Hf0.8Be0.2O1.1N0.47/Si interface; r²SCAN with hybrid band edges (remark: a learned potential made the glass; this method failed its lab check); electron barrier 1.17 eV; hole barrier 2.009 eV
TiNi2Ga on 4H-SiC(000-1); r²SCAN with HSE06 band edges (remark: this method failed its lab check); electron barrier 1.37 eV; hole barrier 1.77 eV
Fm-3m LaS(100) on Fm-3m YP(100); r²SCAN+rVV10; work of separation 1.86 J/m²; shortest distance across 2.90 Å; contact potential -1.91 eV
BaTiO3(100) [P4mm]/ZrSe2(0001) [P-3m1]; r²SCAN+rVV10; shortest distance across 3.34 Å
P63/mmc Tm(10-11) on Pmc21 AlInN2(010) [wurtzite (10-10)]; r²SCAN+rVV10; shortest distance across 2.31 Å; interface dipole -0.37 eV
Pd(111)–CaSnO3(001) interface; r²SCAN+rVV10 (remark: this method failed a lab check: a work of adhesion's change between two substrates); work of separation 1.56 J/m²; work of adhesion (at most twice the metal's surface energy) 1.56 J/m²; contact angle 100 degrees
amorphous Nb0.7Si0.3O1.71N0.43 on GaN; r²SCAN with hybrid band edges (remark: a learned potential made the glass); hole barrier 0.534 eV
TaSb2(20-1) [C2/m]/SrSe(100) [Fm-3m]; r²SCAN+rVV10 (remark: this method failed a lab check: work of separation); work of separation 0.44 J/m²
a-SiO2/largely crystalline HfO2 stack with a dipole layer of 75% Mg/25% Pr oxide; DFT-r2SCAN (remark: a learned potential made the glass); threshold shift -0.412 V; added thickness 1.750 Å; energy per cation from its crystalline oxide -0.110 eV
Sr2PdO3(001) [Immm] on top of MoS2(0001) [P63/mmc]; r²SCAN+rVV10 with HSE06 band edges; valence offset (film less substrate) 0.17 eV; conduction offset (film less substrate) 0.75 eV
Sc3Si5 on 6H-SiC(000-1); r²SCAN with HSE06 band edges (remark: this method failed its lab check); electron barrier 0.50 eV; hole barrier 2.41 eV
TaSi2(10-10) [P6422]/AgInS2(110) [I-42d]; r²SCAN+rVV10; shortest distance across 2.29 Å; interface dipole -1.34 eV
SiGe(001)/LaPt5 interface; r²SCAN with HSE06 band edges (remark: this method failed its lab check); electron barrier 0.76 eV; hole barrier 0.27 eV
gallium nitride (F-43m); r²SCAN+rVV10; calculated band gap with spin-orbit coupling 2.15 eV [lab value: band gap 3.23 eV (zincblende, direct, modulated photoreflectance)]
GdSb(100) [Fm-3m]/Ag2MoO4(110) [Fd-3m]; r²SCAN+rVV10 (remark: this method failed a lab check: work of separation); work of separation 1.45 J/m²
NiSi2(110)/Si(110) interface with Se substituted for Si, 1.59×10¹⁴ atoms/cm²; DFT-r2SCAN (remark: an idealized interface; this method failed its lab check); energy relative to the main interface site (in place of Si, in the interior of NiSi2) 1.22 eV
NiSi2 on InGaP2(001); r²SCAN with HSE06 band edges (remark: this method failed a lab check: a barrier's change between two contacts on one III–V crystal; this method failed a lab check: a barrier's change between two nitrides or other such compounds on Si or Ge); electron barrier 1.13 eV; hole barrier 0.61 eV
P-3m1 La2O3(0001) on Im-3m Fe(111); r²SCAN+rVV10 (remark: an idealized interface; this method failed its lab check); inverse interface capacitance with frozen ions -1.1 m²/F; added equivalent oxide thickness with frozen ions -0.4 Å
Pmc21 ScAlN2(010) [wurtzite (10-10)] on I41/a BaAu2O4(100); r²SCAN+rVV10; work of separation 2.70 J/m²; shortest distance across 2.10 Å; interface dipole -1.57 eV
Cs(110) [Im-3m]/Al4CO4(110) [Cmc21]; r²SCAN+rVV10; shortest distance across 2.77 Å; interface dipole -1.16 eV
TiW(111) [Fd-3m] [bcc (111)]/W2C(010) [Pbcn]; r²SCAN+rVV10; work of separation 5.99 J/m²; shortest distance across 2.03 Å; contact potential -1.42 eV
H-terminated diamond(111)/NbB interface; r²SCAN with HSE06 band edges (remark: this method failed its lab check); electron barrier 3.92 eV; hole barrier 1.38 eV
largely disordered LaTa on amorphous ZrO2 with 4.5 O/nm² between them; r²SCAN with HSE06 band edges (remark: a learned potential made the glass; doubtful); hole barrier 4.389 eV
I4mm Pb2ZrTiO6(110) [perovskite (100)] on Fm-3m LiF(100); r²SCAN+rVV10; work of separation 1.21 J/m²; shortest distance across 2.11 Å
Ba2Nb5O9(001) [P4/mmm]/Al5C3N(0001) [P63/mmc] interface; r²SCAN+rVV10 with HSE06 band edges (remark: this method failed a lab check: a barrier's change between two metals on one substrate); electron barrier 1.16 eV; hole barrier 1.14 eV
ZrTe3(001) [P21/m]/PbZrO3(001) [Pbam]; r²SCAN+rVV10 (remark: this method failed a lab check: work of separation); work of separation 0.45 J/m²
MgAl2O4(100) [Fd-3m] on top of AgGaS2(101) [I-42d]; r²SCAN+rVV10 with HSE06 band edges; valence offset (film less substrate) -2.71 eV; conduction offset (film less substrate) 2.29 eV
ZrRu(111) [Pm-3m]/MoTe2(0001) [P63/mmc]; r²SCAN+rVV10; shortest distance across 2.60 Å; interface dipole -0.15 eV
P6/mmm YSi2(11-20) on Pnma YF3(101); r²SCAN+rVV10 with HSE06 band edges (remark: this method failed a lab check: a barrier's change between two metals on one substrate); electron barrier 2.55 eV; hole barrier 7.76 eV
In3Hf/HfSiO4 interface; DFT-r2SCAN (remark: a learned potential made the glass); work function of the parted electrode 4.022 eV; unrelaxed work of separation 0.446 J/m²
YSb on c-BN(110); DFT-r2SCAN; interface energy 2.92 J/m²
monolayer GeSe contacted by Nb(110); r²SCAN+rVV10 (remark: the sheet didn't stay whole); unrelaxed work of separation 4.192 J/m²; spacing 2.029 Å; work function of the contact 4.708 eV; change of vacuum level on adding the sheet 0.040 eV